triclinic C₆H₁₂N₂O₈ (P1̄) was studied in rVV10 (remark: doubtful), where its electron effective mass equals 5.51 m0.
Within vdW-DF-C09, tetragonal BiFeCu (P4/nmm) is found to have a total magnetic moment per atom of 0.81 Bohr magnetons per atom.
Within OFR2, tetragonal CrW₂HfN₂ (P4mm) is found to have a cell volume per atom of 11.7 Å^3/atom.
orthorhombic BiLa₄Mg₄Sb₃O₂ (Amm2) was studied in DFT-LDA (remark: doubtful: it includes the strain energy of another functional's geometry), where its E_f equals -1.38 eV/atom.
Within r²SCAN, La2Zn5Sn3 (P-4m2) is found to have a ρ_calc of 6.995 g/cm³, an avg. NN distance r_NN of 2.764 Å, a lattice parameter along the a axis of 4.586 Å, a unit-cell edge length c of 10.85 Å and a mean first-shell distance ⟨R⟩ for the Sn site of 2.835 Å.
C12H10As2Te2 (P1) was studied in r2SCAN+D3(BJ), where its reciprocal of the direction-averaged inverse hole effective mass equals 0.854 m0.
Within MACE-MPA-0 (machine-learned potential), monoclinic Cu₃Ag₅ (P2/m) is found to have an E_f of 0.07 eV/atom.
triclinic C₁₄H₈Hg₂I₄S₆ (P1̄) ((001) in-plane biaxial strain of +2.25%, no out-of-plane cell relaxation) was studied in r2SCANh, where its calculated minimum direct band gap equals 2.774 eV.
rhombohedral Ge₃Si₃N₈ (R3) (-1.5% equibiaxial strain in (0001)) was studied in G0W0+BSE, where its refractive index n at 589 nm with electron-hole interaction equals 2.235.
Within GGA-PBEsol, Co9AuSn2 (P-3m1) is found to have a total magnetic moment per atom of 1.04 Bohr magnetons per atom.
Within GGA-PBEsol, 3R-calcium digermanide is found to have a mean density of states in a window of roughly ±0.2 eV centred on E_F of 0.195 states/eV per atom, a mean carrier speed at the Fermi energy of 4.539 10⁵ m/s, a G_VRH of 41.03 GPa, a polycrystalline Young's modulus (Hill) of 98.66 GPa, an elastic modulus C11 of 109.1 GPa and an elastic modulus C12 of 29.44 GPa.
Within PBEsol+D3, rhombohedral HgRb₂Cs₂Sb₂ (R3̄m) ((0001) in-plane biaxial strain of +2%, no out-of-plane cell relaxation) is found to have an electron effective mass of 0.27 m0.